Computed values

Q: What does DFT-r2SCAN give for a Cu3Gd11CeBaO24(01-1) slab (space group No. 1)?
A: The surface energy is 0.80 J/m².

Task: estimate the DFT-r2SCAN result for an Er2Rb3SbS6(10-1) slab (space group No. 12) (remark: 4f levels left out).
Answer: ionization potential 4.31 eV

Q: What does r²SCAN+rVV10 give for a CoFeTa2GeSb(012) slab (space group No. 24) (no spin)?
A: The surface energy is 2.73 J/m².

Task: estimate the DFT-r2SCAN result for Mg7Ca2As3P3 (space group No. 157).
Answer: volume 21.7 Å³ per atom